First-principles data

## TaVO5 (space group Pnma, orthorhombic), palladium substituting for vanadium (Pd_V), 1 in 4
hybrid DFT (HSE06) results
remark: doubtful: the moment doesn't fit the electron count, so bands are partly filled on this k-mesh
calculated largest eigenvalue gap in the neighborhood of the Fermi level: 0.205 eV
calculated highest occupied to lowest unoccupied eigenvalue gap: 0.000 eV
total magnetization of the cell: 2 μB
max. atomic spin moment ms: 0.755 μB

## BNbO4(110) surface (space group F-43m, cubic), 5.4 Å film
HISS+SOC results
EA: 4.59 eV

## BaPtP2 (space group P2/m, monoclinic), neutral phosphorus monovacancy (VP), 32-atom cell
r2SCAN+SOC results
mean density of states in a window of roughly ±0.4 eV centred on EF: 0.163 states/eV per atom

## Ti4IrCo (space group P4/mmm, tetragonal), tungsten substituting for titanium (WTi) (next to 4 Co, 1 Ir and 9 Ti), 1 in 16
DFT (r2SCAN) results
substitution energy E_sub: 0.48 eV